Computed values

We ran DD-RSH-CAM on the point defect Ca$_{\mathrm{Mg}}$ in ordered Mg$_{0.125}$Zn$_{0.875}$Se [F-43m, #216] (chemically ordered alloy) (remark: a charge may not be stable; a further charge may be stable) and found that its highest stable charge q is 2 e and its lowest value of q among the stable charge states is 0.00 e. We ran transition-state theory on r²SCAN+rVV10 on the reaction O-TiCl3* + H2O → O-TiCl2(OH)* + HCl (co-reactant's ligand exchange; following O-H* + TiCl4 → O-TiCl3* + HCl; the grafted Ti is bonded to two O and one OH of the surface) on a-Ta$_2$O$_5$ slab with a surface OH concentration of 4.7 per nm² (A$_{cell}$ = 1.27 nm²) (remark: this method missed its lab check on barriers; a higher saddle may lie on the way; one patch of a glass that a learned potential made; the barrier may be largely the molecule's release from another site; the products lie above the transition state) and found that its log10 reaction rate (s⁻¹ per free site, from the gas, 1 Torr, 200 °C) is 0.8, its log10 reaction rate (s⁻¹ per free site, from the gas, 1 Torr, 300 °C) is 1.0, its log10 reaction rate (s⁻¹ per free site, from the gas, 1 Torr, 400 °C) is 1.2, its log10(k/s⁻¹) from the adsorbed state at 100 °C is -1.1, its log10(k/s⁻¹) from the adsorbed state at 200 °C is 1.8 and its log10(k/s⁻¹) from the adsorbed state at 300 °C is 3.6. We ran PBEsol on the band of the symmetric Si-C stretch of CH3 bonded to Si (one mode per cell) at the reacting site after the step SiMe2(NMe2)2 → SiMe2(NMe2)* + NMe2* on bare monoclinic HfO2(-111) (1.3 nm² cell) (remark: not checked against measurements; the product may have lower forms) and found that its IR intensity per cell with the field normal to the surface is 1.0 km/mol. We ran r²SCAN+rVV10 on the band of the O-H stretch of weakly hydrogen-bonded OH bonded to Si (the higher in wavenumber of 2 such; 2 modes per cell) at the reacting site before the step O-H* + SiMe3(NMe2) → O-SiMe3* + HNMe2 on α-cristobalite SiO$_2$(101) surface with 4.9 single silanol groups per nm² (1.6 nm² per periodic cell) (remark: such values missed their lab check in r2SCAN+rVV10; rough for a hydrogen-bonded group) and found that its anharmonic wavenumber ν̃_anh (Morse approximation) is 3582 cm^-1. We ran RPBE//rev-vdW-DF2 on the reaction Ru(acac)2(CO)2* → Ru(acac)(CO)2* + acac* on Ru(10-15) (acac: acetylacetonate) (remark: the barrier may be far too high, as the path may not begin at the reactant's lowest pose; DFT didn't follow the whole path) and found that its intrinsic activation energy of the surface step, from the adsorbed reactant is 0.60 eV. When the (H$_{\mathrm{i}}$–La$_{\mathrm{Zr}}$) defect complex in m-zirconium dioxide (charge +1, spin 1/2, about C1 symmetry, nucleus: La with 7 O at 2.29 to 2.45 Å and 1 H at 2.86 Å, part of the defect, 2.35 Å from the atom with the most spin) is calculated with PBEsol on HSE06 geometries (remark: a lower, rearranged state exists; the isotropic part lacks core polarization), the isotropic part of the ¹³⁹La hyperfine tensor is 88.2 MHz and the anisotropic HF constant b of ¹³⁹La (defined by A∥ = a + 2b) is 46.7 MHz. When the (Zr$_{\mathrm{Y}}$–Al$_{\mathrm{Y}}$) defect complex in bixbyite yttria (charge 0, spin 1/2, on the Y site with 6 O at a mean 2.28 Å and the Y site with 6 O at a mean 2.28 Å, about C1 symmetry, nucleus: O with 1 Al at 1.83 Å and 3 Y at 2.40 to 2.46 Å, 2.42 Å from the atom with the most spin) is calculated with r²SCAN on HSE06 geometries (remark: in a test radical the isotropic part was over 25% off the all-electron value), the isotropic ¹⁷O HFCC is -22.9 MHz and the axial component of the ¹⁷O hyperfine tensor, (A∥ − A$_{iso}$)/2 is -2.09 MHz. We ran r²SCAN on germanium telluride [R3m, #160] (polar rhombohedral phase, uniaxial tensile stress along [2-1-13], lateral stresses relaxed) and found that its smallest germanium–tellurium separation at maximum stress between atoms that were neighbours at zero strain is 2.78 Å and its d$_{max}$(Ge–Te) at peak stress over pairs that are neighbors at zero strain is 3.64 Å.